DFT results

Calculations on Mo on Ru's site at the coherent twin boundary on (111) in Ru in Fm-3m with r2SCAN (remark: not checked against measurements; the reference site may not be converged) yield a ΔE_seg (site adjacent to the fault plane, nearest position, negative = segregation favored) of -0.067 eV.